| Compound | Space group | Theory | Static dielectric constant |
|---|---|---|---|
| SrC2-II | C2/c | PBE | 9 |
| potassium tetrafluoroiodate (KIF4) | I4/mcm, #140 | PBEsol | 6 |